Ga₃Al₂PAs₄(112̄0) slab (space group R3m), 4.0 Å thick film by PBE+D3(BJ) → calculated smallest direct gap 1.972 eV
Sb2SSeI2 (space group Pmn21), neutral Sb-on-I antisite (site 2 of 2), 24-atom cell by PBE+D3(BJ) → mean outward shift of the defect site's first shell of neighbours -0.094 Å, largest shift of a host atom 0.500 Å